First-principles data

Task: estimate the PET-OMat-S (machine-learned potential) result for YSc2Sn4 (space group Immm).
Answer: formation energy -0.48 eV atom⁻¹

Q: What does r2SCAN+rVV10 give for Sc7Ni2Te2 (space group Imm2) (+3% uniaxial strain along [100])?
A: The electronic density of states near the Fermi level (within about 0.4 eV) is 0.863 states/eV per atom, the ΔE vs. the undeformed cell is 5.625 meV atom⁻¹ and the applied uniaxial stress (σ > 0 for tension) is 2.646 GPa.

Task: estimate the HSE06 result for NiAlCl6 (space group C2/m) ((100)-plane biaxial strain: +4.5%, cell clamped out of plane).
Answer: calculated bandgap energy 0.85 eV

Q: What does r2SCAN+rVV10 give for AuPd4In (space group Cmmm)?
A: The mean atomic volume is 15.8 Å3/atom.

Q: What does r2SCAN+D3(BJ) give for 4H(a)-tantalum(IV) selenide?
A: The electronic density of states near the Fermi level (within about 0.4 eV) is 0.635 states/eV per atom.

Q: What does PBEsol+SOC give for Ba2NiO4 (space group Fd-3m) (remark: doubtful)?
A: The magnetization M is 0.00 Bohr magnetons per atom.

Task: estimate the rVV10 result for NbRu3 (space group P63/mmc).
Answer: calculated bandgap energy 0.00 eV
Experimentally, NbRu3 (phase not stated) has a band gap of 0 eV (a metal, no gap).

Task: estimate the r2SCAN+D3(BJ) result for W2MoSe6 (space group P-6m2) (remark: doubtful).
Answer: electron effective mass 0.60 mₑ

Q: What does PBEsol give for OsMn2Al3 (space group P4/mmm)?
A: The electronic density of states near the Fermi level (within about 0.2 eV) is 0.830 states/eV per atom, the spin polarisation near the Fermi level is -66.08 %, the largest single-site spin moment (m_max) is 2.056 Bohr magnetons and the orbital moment of the most magnetic element is 0.038 Bohr magnetons.

Task: estimate the r²SCAN result for γ-MoC (space group P-6m2) (+0.75% biaxial strain in the (0001) plane).
Answer: ε⊥ (normal to the (0001) plane) -0.288 %

Q: What does GLLB-SC give for Mg2SnSiAs4 (space group I-4) ((100) plane strained biaxially by +2%)?
A: The calculated bandgap energy is 1.92 eV.

Q: What does HSE06 give for Pd2Ga3 (space group P63/mmc)?
A: The mean atomic volume is 17.2 Å3/atom.

Q: What does r²SCAN give for Mn2Au4Cu3 (space group C2/m)?
A: The mean atomic volume is 15.0 Å3/atom.

Task: estimate the HSE06+BSE result for Hf2PtS6 (space group R-3) (2 GPa).
Answer: median optical transition energy 3.989 eV

Q: What does HSE06 give for Y2C3N6 (space group C2/m) (-1% uniaxial strain along [010])?
A: The calculated bandgap energy is 3.58 eV.

Q: What does PBEsol give for Ti4CoCu (space group P4/mmm) ((110) plane strained biaxially by +0.5%)?
A: The magnetization M is 0.05 Bohr magnetons per atom.

Q: What does PBEsol give for Zn2MnPN4 (space group Amm2)?
A: The Debye temperature from elastic constants is 611.3 K.

Q: What does PBEsol+DMFT give for Fe5CoRh2 (space group I4/mmm) ((001) plane strained biaxially by -2.25%)?
A: The long-time d-shell moment in the paramagnet (maximum over sites) is 2.431 Bohr magnetons and the largest instantaneous d-shell magnetic moment is 2.699 Bohr magnetons.

Q: What does r2SCAN0 give for TiSeS4 (space group P2/m) ((100)-plane biaxial strain: -3.6%, cell clamped out of plane)?
A: The calculated lowest direct bandgap is 1.798 eV and the median optical transition energy is 4.420 eV.

Task: estimate the M05-2X result for Li2EuGeS4 (space group I-42m) ((100) plane strained biaxially by +1.5%).
Answer: magnetization M 0.88 Bohr magnetons per atom

Q: What does MS-PBEl give for HgSiSe (space group P3m1) (2 GPa)?
A: The mean atomic volume is 21.5 Å3/atom.

Q: What does r²SCAN give for Ba3CaLa2N4 (space group Pm)?
A: The mean atomic volume is 26.3 Å3/atom.

Task: estimate the MACE-MPA-0 (machine-learned potential) result for Fe6AlGe2 (space group P-62m).
Answer: formation energy -0.07 eV atom⁻¹

Task: estimate the HSE06 result for Mg3ZnGa2P2N8 (space group P1).
Answer: calculated lowest direct bandgap 3.957 eV and orientationally averaged effective hole mass (harmonic average) 1.290 mₑ